{"formula": "A15 W3Si", "case": "neutral missing Si atom (VSi), 32 atoms per supercell", "xc": "HSE06 hybrid DFT", "near-Fermi-level density of states (DOS, window half-width ≈ 0.4 eV) [states/eV per atom]": 0.344}
{"formula": "Ta4Nb2C5", "sg": "No. 12", "case": "Cl incorporated on the C sublattice (ClC) (site 3 of 3), 6.67% Cl-doped", "xc": "HSE06 hybrid DFT", "near-Fermi-level density of states (DOS, window half-width ≈ 0.4 eV) [states/eV per atom]": 0.264}
{"formula": "HfRuPdGa", "sg": "No. 119", "case": "neutral H at an interstitial site (H_i), 32 atoms per supercell", "xc": "GGA-PBEsol", "near-Fermi-level density of states (DOS, window half-width ≈ 0.4 eV) [states/eV per atom]": 0.316}
{"formula": "ZrPd5As", "sg": "No. 123", "case": "neutral native Zr interstitial (Zr_i), 28 atoms per supercell", "xc": "r2SCAN meta-GGA", "near-Fermi-level density of states (DOS, window half-width ≈ 0.4 eV) [states/eV per atom]": 0.461}
{"formula": "Gd2BiO2", "sg": "No. 139", "case": "Ta incorporated on the Gd sublattice (TaGd), 10% Ta-doped", "xc": "MGGAC", "near-Fermi-level density of states (DOS, window half-width ≈ 0.4 eV) [states/eV per atom]": 0.224, "near-EF spin polarization [%]": 2.83, "net magnetic moment of the simulation cell (spin only) [Bohr magnetons]": 63.02, "largest local magnetic moment (spin contribution) [Bohr magnetons]": 6.798}
{"formula": "Ti2TaNbC4", "sg": "Pmmm", "case": "P substituting for C (next to 2 Ta and 4 Ti), 1 in 16", "xc": "GGA-PBEsol", "near-Fermi-level density of states (DOS, window half-width ≈ 0.4 eV) [states/eV per atom]": 0.305}
{"formula": "Ru6NiAl7", "sg": "No. 148", "case": "In incorporated on the Al sublattice (InAl) (next to 2 Ni and 6 Ru), 1 out of 14", "xc": "r2SCAN meta-GGA", "near-Fermi-level density of states (DOS, window half-width ≈ 0.4 eV) [states/eV per atom]": 0.663}
{"formula": "Co6TiSi4", "sg": "P-6m2", "xc": "DFT-LDA", "near-Fermi-level density of states (DOS, window half-width ≈ 0.4 eV) [states/eV per atom]": 0.747}
{"formula": "TaSi3C4", "sg": "No. 38", "case": "Sc incorporated on the Ta sublattice (ScTa), 1 out of 4", "xc": "GGA-PBEsol", "near-Fermi-level density of states (DOS, window half-width ≈ 0.4 eV) [states/eV per atom]": 0.202}
{"formula": "Mg2Cu5Ga4", "sg": "No. 69", "xc": "GGA-PBEsol", "near-Fermi-level density of states (DOS, window half-width ≈ 0.4 eV) [states/eV per atom]": 0.274}
{"formula": "Ba5CaMg4", "sg": "No. 123", "xc": "GGA-PBEsol", "near-Fermi-level density of states (DOS, window half-width ≈ 0.4 eV) [states/eV per atom]": 1.093}
{"formula": "PtRh3Ni2Al6", "sg": "No. 107", "xc": "r2SCAN meta-GGA", "near-Fermi-level density of states (DOS, window half-width ≈ 0.4 eV) [states/eV per atom]": 0.377, "G_Hill [GPa]": 87.99, "isotropic Young's modulus in the Voigt–Reuss–Hill (VRH) scheme [GPa]": 230.0, "E_mix (ref. Rh2NiAl3 and Pt2NiAl3, both P4/mmm) [meV atom⁻¹]": -1.884, "νH": 0.307, "polycrystalline P-wave velocity [km/s]": 6.142}
{"formula": "half-Heusler NiMnSb", "sg": "F-43m", "case": "neutral Ni vacancy, 24-atom cell", "xc": "GGA-PBEsol", "near-Fermi-level density of states (DOS, window half-width ≈ 0.4 eV) [states/eV per atom]": 0.361, "near-EF spin polarization [%]": 41.24, "net magnetic moment of the simulation cell (spin only) [Bohr magnetons]": 31.94, "largest local magnetic moment (spin contribution) [Bohr magnetons]": 3.677}
{"formula": "Mo2GaC MAX phase", "xc": "r2SCAN-L", "near-Fermi-level density of states (DOS, window half-width ≈ 0.4 eV) [states/eV per atom]": 0.592}
{"formula": "Zr3TiIn3Se8", "sg": "R-3m", "case": "neutral Se-on-Zr antisite, 30-atom cell", "xc": "r2SCAN meta-GGA", "near-Fermi-level density of states (DOS, window half-width ≈ 0.4 eV) [states/eV per atom]": 0.347}
{"formula": "Mn3Co4Al", "sg": "No. 139", "case": "Zn incorporated on the Al sublattice (ZnAl), 1 out of 4", "xc": "r2SCAN meta-GGA", "near-Fermi-level density of states (DOS, window half-width ≈ 0.4 eV) [states/eV per atom]": 0.776, "near-EF spin polarization [%]": 40.80, "net magnetic moment of the simulation cell (spin only) [Bohr magnetons]": 47.67, "largest local magnetic moment (spin contribution) [Bohr magnetons]": 3.153}
{"formula": "HfAuAg", "sg": "No. 129", "xc": "HSEsol", "near-Fermi-level density of states (DOS, window half-width ≈ 0.4 eV) [states/eV per atom]": 0.343}
{"formula": "CaSc2Pd2", "sg": "No. 127", "case": "neutral H at an interstitial site (H_i), 30 atoms per supercell", "xc": "r2SCAN+SOC", "near-Fermi-level density of states (DOS, window half-width ≈ 0.4 eV) [states/eV per atom]": 0.746}
{"formula": "ScPdIn5", "sg": "No. 123", "case": "Ta incorporated on the Sc sublattice (TaSc), 1 out of 4", "xc": "GGA-PBEsol", "near-Fermi-level density of states (DOS, window half-width ≈ 0.4 eV) [states/eV per atom]": 0.455}
{"formula": "RuIrS4", "sg": "No. 14", "xc": "revTPSS", "near-Fermi-level density of states (DOS, window half-width ≈ 0.4 eV) [states/eV per atom]": 0.499}
{"formula": "Ta3Pd2", "sg": "I4/mmm", "case": "neutral Ta vacancy (next to 5 Pd and 9 Ta), 25-atom cell", "xc": "DFT-LDA", "near-Fermi-level density of states (DOS, window half-width ≈ 0.4 eV) [states/eV per atom]": 0.791}
{"formula": "SnSi7C2", "sg": "No. 8", "case": "neutral missing Si atom (VSi) (site 7 of 7), 30 atoms per supercell", "xc": "r2SCAN meta-GGA", "near-Fermi-level density of states (DOS, window half-width ≈ 0.4 eV) [states/eV per atom]": 0.096}
{"formula": "iron distannide", "sg": "No. 140", "case": "Ti incorporated on the Fe sublattice (TiFe), 25% Ti-doped", "xc": "GGA-PBEsol", "remark": "not the ground state", "near-Fermi-level density of states (DOS, window half-width ≈ 0.4 eV) [states/eV per atom]": 0.654, "near-EF spin polarization [%]": -26.74, "net magnetic moment of the simulation cell (spin only) [Bohr magnetons]": 4.041, "largest local magnetic moment (spin contribution) [Bohr magnetons]": 2.134}
{"formula": "4Hb-TaS2", "sg": "P63/mmc", "case": "Se substituting for S (site 1 of 2), 1 in 24", "xc": "r2SCAN meta-GGA", "near-Fermi-level density of states (DOS, window half-width ≈ 0.4 eV) [states/eV per atom]": 0.504}